First-principles data

1. amorphous Si4O5N2, C on O's site, mean over sites: HSE (remark: this method failed its lab check in oxides; a learned potential made the glass; HSE06 spreads holes too much in silica) (-2/-1) CTL above the VBM 4.03 eV, (-2/-1) CTL below the CBM 1.42 eV, (-1/+1) CTL above the VBM 2.24 eV, (-1/+1) CTL below the CBM 3.22 eV